DFT results

| formula | space group | case | method | remark | result | experiment |
|---|---|---|---|---|---|---|
| palladium monosilicide | P4/nmm | - | DFT (PBEsol) | - | product of resistivity and electron mean free path along the c direction 11.34 10⁻¹⁶ Ω m² | - |
| ZnHg<sub>2</sub>Se<sub>2</sub>Te | I-4m2 | - | DFT-LDA | - | VRH shear modulus G 17.23 GPa; aggregate Young's modulus Y (VRH) 46.98 GPa; C<sub>11</sub> 86.56 GPa; C<sub>12</sub> 35.92 GPa; C<sub>13</sub> 50.21 GPa; C<sub>33</sub> 70.17 GPa | - |
| AlBN<sub>2</sub> | P-4m2 | - | r2SCAN meta-GGA | - | electron effective mass 0.40 m_0 | - |
| dicopper tin trisulfide | Imm2 | (001) plane strained biaxially by -2% | HISS | doubtful | calculated band gap 1.22 eV | - |
| AlGa<sub>4</sub>NAs<sub>4</sub> | R3m | - | DFT (PBEsol) | - | lowest q = 0 optical phonon frequency ν<sub>opt</sub> (minus sign if imaginary) 42.30 cm^-1 | - |
| InPt<sub>3</sub> | P6<sub>3</sub>/mmc | - | DFT-LDA | doubtful: it includes the strain energy of another functional's geometry | formation energy from the elements -0.31 eV per atom | - |
| 2H delafossite copper gallium oxide | - | - | HSE06 hybrid DFT | - | calculated band gap 2.45 eV | CuGaO2 (delafossite): optical gap 3.6 eV (direct absorption edge) |
| Al4PSb3 | I-42m | - | r2SCAN meta-GGA | - | calculated smallest direct gap 1.399 eV | - |
| HfPdPb | F-43m | - | PET-OMat-S (machine-learned potential) | - | VRH shear modulus G 46.12 GPa; aggregate Young's modulus Y (VRH) 121.0 GPa; C<sub>11</sub> 159.2 GPa; C<sub>12</sub> 80.61 GPa; C<sub>44</sub> 51.35 GPa; Poisson's ratio from the Hill-averaged bulk and shear moduli 0.311 | - |
| InAlGa3PAs4 | Cm | - | optPBE-vdW | doubtful: it includes the strain energy of another functional's geometry | alloy formation enthalpy from the Cm parent compounds InAl<sub>4</sub>PAs<sub>4</sub> and InGa<sub>4</sub>PAs<sub>4</sub> -3.177 meV per atom | - |
| ordered Sn<sub>0.8</sub>Ge<sub>0.2</sub>Se | R-3m | - | MACE-MPA-0 (machine-learned potential) | - | compression modulus 50 GPa | - |
| TlZnF<sub>6</sub> | P-1 | - | rVV10 | doubtful: it relaxed to a cell whose proportions differ from the given one's by over 8%; without LO-TO splitting | ω<sub>max</sub>(Γ) 452 cm^-1 | - |